With harmonic transition-state theory on optB88-vdW//rev-vdW-DF2, we obtain for the elementary step Cu(CH$_3$C(CH$_2$)CH$_3$)* ⟶ Cu* + CH$_3$C(CH$_2$)CH$_3$* on Al-terminated θ-phase CuAl$_2$(001) (remark: the same calculation in rev-vdW-DF2 missed its lab check on barriers; the saddle has no imaginary mode on a rigid slab; the saddle is mainly another motion than the bond's breaking) a log10 of the forward rate constant in s⁻¹ at 200 °C of 3.9, a log10 of the forward rate constant in s⁻¹ at 300 °C of 5.3 and a log10 of the forward rate constant in s⁻¹ at 400 °C of 6.3.

With DFT-r2SCAN, we obtain for the tetragonal polymorph of ZrO$_2$ (P42/nmc) with cerium replacing 12.5% of the host cations (clamped to the polar phase's (001) plane at 0% biaxial strain, in its own lowest orientation, one quasi-random Zr28Ce4O64 cell) (remark: not checked against measurements) a mean optical dielectric constant of 5.30.

Calculations on In on Sn's site in rutile SnO2 (space group P42/mnm) (in its lowest form at each charge) with DFT-HSE06 (remark: the supercell may bias an open shell's anisotropy; not checked against measurements) yield a ΔE^f (q = +1, E$_F$ = E$_v$, hydrostatic, ΔV/V$_0$ = -1.5%) of 130 meV, a ΔE^f (q = +1, E$_F$ = E$_v$, hydrostatic, ΔV/V$_0$ = +1.5%) of -131 meV, a ΔE$_{form}$ (-2% biaxial strain, (001) plane, q = +1, E$_F$ at VBM) of 189 meV, a ΔE$_{form}$ (+2% biaxial strain, (001) plane, q = +1, E$_F$ at VBM) of -198 meV, a ΔE$_f$ (q = +1, E$_F$ = E$_{VBM}$) at -1% strain under uniaxial stress along [100] of 14 meV and a ΔE$_f$ (q = +1, E$_F$ = E$_{VBM}$) at +1% strain under uniaxial stress along [100] of -24 meV.

Calculations on the isolated neutral Cu–Nb diatomic system (lowest electronic state found, relative to the separate atoms) with scalar-relativistic r2SCAN (remark: not checked against measurements) yield an interaction energy at a separation of 0.7 Å of 553.9 eV, an interaction energy at a separation of 0.8 Å of 315.0 eV, an interaction energy at a separation of 0.9 Å of 187.8 eV, an interaction energy at a separation of 1 Å of 115.3 eV, an interaction energy at a separation of 1.1 Å of 71.52 eV and an interaction energy at a separation of 1.2 Å of 44.33 eV.